Q: What does r²SCAN+rVV10 give for C₁₁H₁₄N₂O₃Pt (P1̄)?
A: The volume is 9.3 Å³/atom.

Q: What does r2SCAN meta-GGA give for Ta₄Zn₅ (I4/mmm)?
A: The states at the Fermi level per eV per atom of its element (Ta 5d) is 0.73 and the states at the Fermi level per eV per atom of its element (Zn 3d) is 0.014.

Q: What does r²SCAN+rVV10 shifted to the HSE06 gap give for RbTeSe (C2)?
A: The refractive index at 589 nm (at 11° from c) is 2.52, the refractive index at 589 nm (along b) is 3.31 and the refractive index at 589 nm (at 28° from a) is 3.52.

Q: What does r²SCAN+rVV10 give for In₂Se₃ (diindium triselenide) (C2/m)?
A: The mean Bader charge (In) is 1.23 e and the mean Bader charge (Se) is -0.82 e.

Q: What does r2SCAN meta-GGA give for Nb5FeRu10B4 (P4/m)?
A: The mean Bader charge (Nb) is 1.35 e, the mean Bader charge (Fe) is 0.50 e, the mean Bader charge (Ru) is -0.61 e and the mean Bader charge (B) is -0.28 e.

Q: What does r2SCAN meta-GGA give for Fe2Al3Si3 (P21/c)?
A: The interband ε2 (3 eV) is 20 and the interband ε2 (5 eV) is 21.

Task: estimate the r2SCAN meta-GGA result for NbRuGe (P6̄2m).
Answer: electrons per atom (filled shells, Ge 4p) 2.9 and band centre from the Fermi level (filled shells, Ge 4p) -4.10 eV

Task: estimate the r²SCAN+U result for Cr(PO4)F (C2/c).
Answer: elastic constant (C11) 106 GPa, elastic constant (C12) 87.0 GPa, elastic constant (C13) 42.4 GPa, elastic constant (C22) 152 GPa, elastic constant (C23) 40.7 GPa and elastic constant (C33) 168 GPa

Task: estimate the r2SCAN meta-GGA result for SrMn2AsN2 (P-1).
Answer: formation energy -0.61 eV/atom

Q: What does r2SCAN meta-GGA give for AgGaGeS₄ (AGGS) (I4̄)?
A: The distance to the next valence band is 0.40 eV.

Q: What does r2SCAN meta-GGA give for tetragonal RDP?
A: The nearest neighbours (H–O) is 1.20 Å, the nearest neighbours (P–O) is 1.54 Å and the nearest neighbours (Rb–O) is 2.96 Å.

Q: What does r2SCAN meta-GGA give for LiSr₃SbO₆ (R3̄c)?
A: The field gradient Vzz (Li) is -0.036 ×10²¹ V/m², the field gradient's asymmetry (Li) is 0.00, the quadrupole coupling size (Li) is 0.035 MHz, the highest NQR line (Li) is 0.017 MHz, the field gradient Vzz (Sr) is -4.38 ×10²¹ V/m² and the field gradient's asymmetry (Sr) is 0.69.

Q: What does r2SCAN meta-GGA give for NbWMn₄ (F4̄3m)?
A: The nearest neighbours (Mn–Mn) is 2.46 Å, the nearest neighbours (Nb–Mn) is 2.89 Å and the nearest neighbours (W–Mn) is 2.89 Å.

Task: estimate the r²SCAN+U result for Rb₇SmFe₆O₂(PO₄)₈ (P1̄).
Answer: electron density of states mass 14 m_e, effective density of conduction states at 300 K 1.3e+21 per cm³, distance to the next conduction band of its spin 0.01 eV, hole density of states mass 11 m_e, effective density of valence states at 300 K 9.5e+20 per cm³ and distance to the next valence band of its spin 0.10 eV

Task: estimate the r2SCAN meta-GGA result for La₂MnRh₂ (Immm).
Answer: plasma frequency 2.90 eV, rms Fermi velocity 3.13 ×10⁵ m/s, resistivity times mean free path 20.3 ×10⁻¹⁶ Ω m², lowest plasma frequency 2.49 eV, highest plasma frequency 3.34 eV and resistivity times mean free path along best axis 15.9 ×10⁻¹⁶ Ω m²

Q: What does r2SCAN meta-GGA give for SrZnO₂ (strontium zinc oxide) (R3̄m)?
A: The energy above hull is 138 meV/atom, the cohesive energy is 4.42 eV/atom and the density is 4.10 g/cm³.